DFT results

Task: estimate the PBEsol result for ordered AlSb0.5As0.5 (No. 115) (SL with (m, n) = (3, 3)).
Answer: shear modulus (Hill average) 32.88 GPa and Young's modulus (Hill average) 83.79 GPa

Q: What does PET-OMat-S (machine-learned potential) give for WMoCSi (No. 156)?
A: The shear modulus (Hill average) is 139.5 GPa, the Young's modulus (Hill average) is 354.8 GPa, the elastic constant C11 is 390.2 GPa, the elastic constant C12 is 191.7 GPa, the elastic constant C13 is 176.6 GPa and the elastic constant C33 is 462.1 GPa.

Task: estimate the Stillinger-Weber (force field) result for ordered Hg0.5Zn0.5S0.5Te0.5 (No. 156).
Answer: shear modulus (Hill average) 23.79 GPa, Young's modulus (Hill average) 63.56 GPa, elastic constant C11 98.41 GPa, elastic constant C12 50.85 GPa, elastic constant C13 45.18 GPa and elastic constant C33 102.0 GPa

Q: What does PET-OMat-S (machine-learned potential) give for the Ir-Cu-Ni compound Ir2Cu3Ni3 (No. 10) (SL with (m, n) = (1, 1))?
A: The shear modulus (Hill average) is 89.94 GPa, the Young's modulus (Hill average) is 235.1 GPa, the Poisson's ratio (Hill average) is 0.307, the longitudinal speed of sound in a polycrystal is 5.062 km/s, the transverse speed of sound in a polycrystal is 2.671 km/s and the elastic Debye temperature is 384.4 K.

Q: What does PET-OMat-S (machine-learned potential) give for Ti4Al2BiSb (Pmm2) (2 + 2 superlattice)?
A: The shear modulus (Hill average) is 37.47 GPa, the Young's modulus (Hill average) is 98.90 GPa, the Poisson's ratio (Hill average) is 0.320, the longitudinal speed of sound in a polycrystal is 4.680 km/s, the transverse speed of sound in a polycrystal is 2.409 km/s and the elastic Debye temperature is 303.6 K.

Q: What does MACE-MPA-0+D3(BJ) (machine-learned potential) give for In3Ga3P5As (No. 8) (SL with (m, n) = (1, 1))?
A: The shear modulus (Hill average) is 33.87 GPa, the Young's modulus (Hill average) is 88.17 GPa, the highest zone-centre vibration of the computed cell is 357.5 cm⁻¹, the Poisson's ratio (Hill average) is 0.302, the Vickers hardness (empirical estimate) is 5.114 GPa and the longitudinal speed of sound in a polycrystal is 5.087 km/s.

Q: What does EAM (force field) give for Fe4PdPtNi2 (P4/mmm) (1 + 1 superlattice)?
A: The shear modulus (Hill average) is 46.73 GPa, the Young's modulus (Hill average) is 127.3 GPa, the elastic constant C11 is 175.2 GPa, the elastic constant C12 is 144.3 GPa, the elastic constant C13 is 140.6 GPa and the elastic constant C33 is 189.2 GPa.